DFT results

We ran PBE on Nb2CN [Pmm2, No. 25] (under biaxial strain of +1% in the (100) plane) and found that its longest N–neighbour distance in the first coordination sphere is 2.280 Å and its lattice strain perpendicular to the (100) planes is -0.303 %.
When MnZnSe2 [Cm, No. 8] is calculated with mBJ, the net magnetization is 0.00 μB/atom.
We ran PET-MAD-S 1.6 (machine-learned potential) on PdCu2O4 [I4_1/a, No. 88] (remark: without LO-TO splitting) and found that its ω_max(Γ) is 643 1/cm.
When SnO2 [P42/nmc] is calculated with PET-MAD-S 1.6+D3(BJ) (machine-learned potential), the lowest Γ-point phonon frequency excluding acoustic modes (imaginary reported as negative) is -69.95 1/cm.